Calculated properties

Q: What does a mean-field microkinetic model on r2SCAN+rVV10//rev-vdW-DF2 (worse than guessing on published processes) give for thermal ALD of MoSi2 on Si-terminated hexagonal MoSi2(10-11) from MoCl5, then SiHCl3, then H2 (doses: 10 Pa for 2 s then 100 Pa for 10 s then 100 Pa for 10 s, with 5 s purges) (remark: this model missed its lab check; some by-products' volatility is assumed; saturation is unsure, as dense layers rebuild the surface; etching, with solid MoCl2 favoured; that may be false, as this functional puts deposition too far uphill)?
A: The net Mo growth per cycle (200 °C) is -0.44 atoms/nm² and the net Si growth per cycle (200 °C) is -0.89 atoms/nm².

Task: estimate the result of a mean-field microkinetic model on RPBE//rev-vdW-DF2 (worse than guessing on published processes) for thermal ALD of Mo5Si3 on Si-terminated Mo5Si3(110) from MoO2Cl2, then SiH2I2 (doses: 10 Pa for 2 s then 100 Pa for 10 s, with 5 s purges) (remark: this model missed its lab check; some by-products' volatility is assumed; saturation is unsure, as dense layers rebuild the surface; no growth of Mo5Si3, with solid SiO2 favoured; that may be false, as this functional puts deposition too far uphill).
Answer: net Mo growth per cycle (200 °C) 0.00 atoms/nm², net Si growth per cycle (200 °C) 0.00 atoms/nm², net Mo growth per cycle (300 °C) 0.00 atoms/nm², net Si growth per cycle (300 °C) 0.00 atoms/nm², net Mo growth per cycle (400 °C) 0.011 atoms/nm² and net Si growth per cycle (400 °C) 0.023 atoms/nm²